DFT results

* MoWO₅ (Amm2): PBEsol+DMFT largest paramagnetic-state d-shell local moment at long times 0.314 μB, largest instantaneous d-electron local moment 1.659 μB, mass enhancement m*/m 1.233
* HfMnPd₆ (P4/mmm): PBEsol+DMFT largest paramagnetic-state d-shell local moment at long times 4.082 μB, largest instantaneous d-electron local moment 4.162 μB
* CaCuFeGe₂ (I4̄m2): PBEsol+DMFT (remark: not the ground state) largest paramagnetic-state d-shell local moment at long times 1.443 μB, largest instantaneous d-electron local moment 2.123 μB, mass enhancement m*/m 2.867
* CrV₂MoN₄ (P3̄m1), biaxial ε∥ = -1%, (0001) plane: PBEsol+DMFT largest paramagnetic-state d-shell local moment at long times 0.430 μB, largest instantaneous d-electron local moment 1.907 μB, mass enhancement m*/m 1.361
* Co₂Ni₃ (Immm), in the unit cell of Rh₂Ni₃: PBEsol+DMFT largest paramagnetic-state d-shell local moment at long times 1.529 μB, largest instantaneous d-electron local moment 1.847 μB, mass enhancement m*/m 4.234
* Pb₂HfNbO₆ (P4/mmm): PBEsol+DMFT largest paramagnetic-state d-shell local moment at long times 0.400 μB, largest instantaneous d-electron local moment 1.484 μB, mass enhancement m*/m 1.360
* In₂PbFeCl₆ (R3̄), under uniaxial strain of -1.6% in the [112̄0] direction: PBEsol+DMFT largest paramagnetic-state d-shell local moment at long times 3.833 μB, largest instantaneous d-electron local moment 3.856 μB
* orthorhombic NiGe (Pnma), +2.25% shear strain between [010] and [100]: PBEsol+DMFT largest paramagnetic-state d-shell local moment at long times 0.029 μB, largest instantaneous d-electron local moment 0.985 μB, mass enhancement m*/m 1.155
* BaLaFeBiO₆ (Cm): PBEsol+DMFT largest paramagnetic-state d-shell local moment at long times 4.388 μB, largest instantaneous d-electron local moment 4.463 μB
* Fe₂Mn₅ (Immm): PBEsol+DMFT largest paramagnetic-state d-shell local moment at long times 0.665 μB, largest instantaneous d-electron local moment 2.143 μB, mass enhancement m*/m 1.834
* CrNi6As (P4/mmm), on the lattice of CrNi6Sb: PBEsol+DMFT largest paramagnetic-state d-shell local moment at long times 3.332 μB, largest instantaneous d-electron local moment 3.635 μB
* Mo₆Ni₇ (R3̄m), under uniaxial strain of +1% in the [11̄00] direction: PBEsol+DMFT largest paramagnetic-state d-shell local moment at long times 0.178 μB, largest instantaneous d-electron local moment 1.802 μB, mass enhancement m*/m 1.348